HSE predicts that the Sc-C pair (Sc_Hf–C_O) in monoclinic HfO2 (P21/c, monoclinic) (charge +2, spin 1/2, on the O site with 3 Hf at a mean 2.08 Å, about C1 symmetry, nucleus: O with 1 C at 1.37 Å, 1 Hf at 2.17 Å and 1 Sc at 2.24 Å, 1.37 Å from the atom with the most spin) has an isotropic ¹⁷O hyperfine coupling a of -14.4 MHz, an axial ¹⁷O hyperfine coupling b (A∥ = a + 2b) of -21.7 MHz, a quadrupole coupling eQVzz/h of ¹⁷O of -7.49 MHz, a field-gradient asymmetry η of 0.56, a net spin on the atom (in its Voronoi cell) of 0.123 electrons and a net s spin on the atom (in its PAW sphere) of 0.002 electrons.